Computed values

crystal & space group & case & theory & result \\
\hline
Co4LuNb & F-43m & - & DFT (r2SCAN) & D_calc 10.63 g/cm³; ⟨d_NN⟩ 2.537 angstrom; cell parameter a 6.801 angstrom; average distance from the Lu site to its 16 nearest neighbors 2.850 angstrom \\
C4H6AuF6N2P & Pa-3 & under uniaxial strain of -1% in the [110] direction & rVV10 & D_calc 3.087 g/cm³; ⟨d_NN⟩ 1.345 angstrom; smallest first-neighbour distance of phosphorus 1.647 angstrom; maximum first-shell bond length around phosphorus 1.648 angstrom; avg. transverse strain ε_T 0.329 % \\
H4I3NSn & R3 & - & hybrid DFT (HSE06) & D_calc 3.400 g/cm³; ⟨d_NN⟩ 1.788 angstrom; cell parameter a 8.327 angstrom; lattice parameter c 12.63 angstrom; average first-shell bond length around the I site 2.668 angstrom \\
Hg5Mg2Se7 & R-3m & - & DFT (r2SCAN) & D_calc 8.302 g/cm³; ⟨d_NN⟩ 2.827 angstrom; cell parameter a 4.002 angstrom; lattice parameter c 69.40 angstrom; average distance from the Se site to its 6 nearest neighbors 2.841 angstrom \\